Simulation summary

1. O vacancy near the a-Al2O3/monolayer-MoS2 interface, 2.1 Å into the amorphous Al2O3 from interface 1, total charge 0, reaction: the O vacancy + H2 → 2 H on its cations: HISS (remark: one path at one site in one model; may include a change elsewhere in the stack; not checked against measurements) energy of the initial state relative to the neutral site alone and H2 in the gas 0.39 eV, energy of the transition state relative to the neutral site alone and H2 in the gas 1.03 eV, energy of the final state relative to the neutral site alone and H2 in the gas -0.73 eV
2. indium(III) phosphide (F-43m), aluminum on the indium sublattice at the In-core 30° Shockley partial dislocation, Burgers vector 1/6⟨112⟩, line along ⟨110⟩, glide plane (111), core structure: glide set, with its core atoms paired along the line, one defect per 16.7 Å of line: r2SCAN (remark: this method missed its lab check in Si) binding energy to the dislocation (positive if they attract, charge 0) 0.13 eV